First-principles data

## Pd<sub>6</sub>Cu<sub>2</sub>AuZn<sub>3</sub> (Cmmm)
DFT-PBEsol results
mean bond length at the Cu site for 12-fold coordination: 2.750 angstrom

## Ni<sub>9</sub>CuAg<sub>2</sub> (C2/m)
DFT (r2SCAN) results
mean bond length at the Cu site for 12-fold coordination: 2.604 angstrom
mean bond length at the Ag site for 12-fold coordination: 2.614 angstrom

## Co<sub>2</sub>FeCu<sub>7</sub> (Pm)
DFT-PBEsol results
mean bond length at the Cu site for 12-fold coordination: 2.511 angstrom
mean bond length at the Fe site for 12-fold coordination: 2.494 angstrom